Simulation summary

Q: What does DFT-PBE give for the NiO(001) surface (Fm-3m) (6.3 Å film) (remark: not the ground state; doubtful)?
A: The mean nearest-neighbor separation is 2.075 Å and the shortest interatomic distance d_min is 2.043 Å.

Q: What does HSE06@PBE give for a free-standing 2D crystal of STeW (P-3m1) (5 layers)?
A: The theoretical min. direct gap is 2.009 eV.

Q: What does DFT-r2SCAN give for BrCl2CsPb perovskite (P4/mmm)?
A: The ρ is 4.254 g cm⁻³, the mean nearest-neighbor separation is 3.099 Å, the cell length a is 5.672 Å, the cell length c is 5.957 Å, the average distance d_avg from Br to the 2 nearest atoms is 2.978 Å and the average distance d_avg from Cl to the 2 nearest atoms is 2.836 Å.

Task: estimate the DFT-PBE result for the N2Zr3(0001) surface (R-3c) (10.5 Å film).
Answer: mean nearest-neighbor separation 2.183 Å, extent of the slab's atomic coordinates along the surface normal 9.552 Å and shortest interatomic distance d_min 2.056 Å

Task: estimate the PBEsol+D3 result for the theta-Al2O3(100) surface (C2/m) (17.4 Å film) (remark: doubtful: it includes the strain energy of another functional's geometry).
Answer: surface formation energy 1.24 J m⁻²
As measured, Al2O3 (phase not stated) has a mean surface energy of 0.905 J/m² (polycrystal).

Q: What does rev-vdW-DF2 give for the (110) surface of HfZrC2 (P4/mmm) (11.5 Å film)?
A: The electronic density of states near the Fermi level (within about 0.2 eV) is 0.192 states/eV per atom.

Q: What does PBE+D3(BJ) give for a sheet of FeCoO4 (P2/m) (1 layer)?
A: The magnetic moment per atom is 0.50 μB per atom.

Task: estimate the revPBE result for the hcp Ag(10-10) surface (7.5 Å film) (remark: doubtful).
Answer: electronic density of states near the Fermi level (within about 0.2 eV) 0.271 states/eV per atom

Q: What does DFT-HSE06 give for the B2NP(11-20) surface (P3m1) (4.3 Å film)?
A: The theoretical min. direct gap is 1.675 eV.

Task: estimate the DFT (LDA) result for the Co2GeSi(100) surface (P21) (4.5 Å film) (remark: doubtful: it includes the strain energy of another functional's geometry).
Answer: surface formation energy 1.89 J m⁻²

Task: estimate the r²SCAN+SOC result for the Ag2CuSn(100) surface (P21/m) (9.8 Å film).
Answer: work function 4.43 eV

Task: estimate the DFT-PBE result for Al4Ni3 (C2/m).
Answer: cell length a 11.44 Å, lattice constant b 3.883 Å, cell length c 4.787 Å, ρ 4.651 g cm⁻³, mean nearest-neighbor separation 2.416 Å and β (conventional cell) 107.5 °

Q: What does DFT (LDA) give for a free-standing 2D crystal of romarchite (OSn) (2 layers)?
A: The conduction band minimum below the vacuum level is 3.66 eV.
Measurements on OSn (P4/nmm) find an electron affinity of 3.8 eV (printed film about 4 nm thick, UPS).

Task: estimate the DFT-PBE result for a film with its surfaces parallel to the (100) planes of TaW (about 8 Å thick, with V for the outermost Ta).
Answer: magnetic moment per atom 0.34 μB per atom

Q: What does DFT-r2SCAN give for AsLu2S8V (I-4m2)?
A: The directional harmonic mean hole mass ⟨1/m_h*⟩⁻¹ is 1.211 mₑ.

Task: estimate the DFT-PBEsol result for the (010) surface of FeNiB2 (Pmn21) (15.6 Å film) (remark: doubtful).
Answer: electronic density of states near the Fermi level (within about 0.2 eV) 0.656 states/eV per atom

Task: estimate the DFT-r2SCAN result for Cd5S4Te (I-4m2).
Answer: cell volume per atom 27.2 A^3/atom

Q: What does DFT (LDA) give for the (100) surface of rutile GeO2 (P42/mnm) (4.4 Å film)?
A: The ionization potential is 8.77 eV.

Task: estimate the PBE+D3(BJ) result for a free-standing 2D crystal of Bi3Se4 (R-3m) (1 layer).
Answer: work function 4.51 eV

Task: estimate the DFT-PBEsol result for Cl substituting for O (next to 2 Pb) in Ruddlesden-Popper Ba2O4Pb (12.5% Cl).
Answer: cell length c 13.32 Å, average bond length at the dopant site (2 nearest neighbors) 2.687 Å and relative change in volume per atom 16.04 %

Task: estimate the DFT (LDA) result for Sn substituting for Ga (site 2 of 3) in Ga3InSb4 (R3m) (1 in 12).
Answer: cell length a 4.393 Å, cell length c 42.74 Å, average bond length at the dopant site (4 nearest neighbors) 2.813 Å and relative change in volume per atom 2.171 %

Task: estimate the DFT-PBEsol result for Ta2W3Ge2Si8 (Fmm2).
Answer: ΔE_f -0.39 eV/atom

Task: estimate the DFT-PBE result for AlN2ScZr4 (P-6m2) (remark: doubtful: it includes the strain energy of another functional's geometry).
Answer: ΔE_f -1.03 eV/atom

Task: estimate the DFT-r2SCAN result for Sb substituting for Pb in PbSSe2Sn2 (P3m1) (1 in 4).
Answer: substitutional energy 1.57 eV